[PET-MAD-S 1.6+D3(BJ) (machine-learned potential)] Mo2SSe2Te (P3m1), +0.75% biaxial strain in the (0001) plane: energy relative to the unstrained structure = 1.147 meV per atom, ⟨σ_∥⟩ (tension positive) = 1.215 GPa
[PET-OMat-S (machine-learned potential)] BInP₂ (R3m), ε_biax = +1.5% in the (101̄0) plane: energy relative to the unstrained structure = 4.284 meV per atom, ⟨σ_∥⟩ (tension positive) = 2.571 GPa
[SevenNet-l3i5+D3(BJ) (machine-learned potential)] ordered Cs₀.₅Rb₂.₅AuGe₄ (Pmm2), under biaxial strain of -2.4% in the (001) plane, other dimensions fixed: energy relative to the unstrained structure = 3.814 meV per atom, ⟨σ_∥⟩ (tension positive) = -0.841 GPa
[SevenNet-0 (machine-learned potential)] AuCoSi₂ (Pmn2₁), -3.6% strain applied along the [100] axis (remark: doubtful: it relaxed to a cell whose proportions differ from the given one's by over 8%): energy relative to the unstrained structure = 3.176 meV per atom, uniaxial normal stress (compression negative) = -2.146 GPa
[r2SCAN meta-GGA] Al₃IrNbRu₄Ti (Amm2), ε_biax = -2.25% in the (100) plane: energy relative to the unstrained structure = 19.62 meV per atom, ⟨σ_∥⟩ (tension positive) = -9.536 GPa
[DFT (PBEsol)] In7GaAs6Sb2 (Pm), -0.8% biaxial strain in the (100) plane: energy relative to the unstrained structure = 1.184 meV per atom, ⟨σ_∥⟩ (tension positive) = -0.800 GPa
[DFT (PBE)] ordered Ge₀.₆₂₅Si₀.₃₇₅ (P3m1), ε_biax = +1% in the (0001) plane: energy relative to the unstrained structure = 2.453 meV per atom, ⟨σ_∥⟩ (tension positive) = 1.722 GPa
[DFT (PBE)] AlLu₄NbO₁₀ (Cc), under biaxial strain of -3.6% in the (100) plane, other dimensions fixed: energy relative to the unstrained structure = 13.84 meV per atom, ⟨σ_∥⟩ (tension positive) = -1.683 GPa
[DFT (PBEsol)] ordered Sn₀.₇₅Ge₀.₂₅O₂ (P2), uniaxial strain ∥ [010]: +2%, transverse dimensions constant: energy relative to the unstrained structure = 3.522 meV per atom, uniaxial normal stress (compression negative) = 5.454 GPa
[SevenNet-l3i5 (machine-learned potential)] ordered Sn₀.₂₅Si₁.₂₅Ge₀.₅C (Cm), ε_biax = +1.5% in the (010) plane: energy relative to the unstrained structure = 4.765 meV per atom, ⟨σ_∥⟩ (tension positive) = 3.458 GPa
[PET-MAD-S 1.6 (machine-learned potential)] TiNbCo4 (F-43m), +1.5% biaxial strain in the (110) plane: energy relative to the unstrained structure = 6.327 meV per atom, ⟨σ_∥⟩ (tension positive) = 5.433 GPa
[revPBE] ordered W₀.₅Mo₀.₅O₃ (Amm2), ε_biax = -1% in the (001) plane: energy relative to the unstrained structure = 2.373 meV per atom, ⟨σ_∥⟩ (tension positive) = -2.574 GPa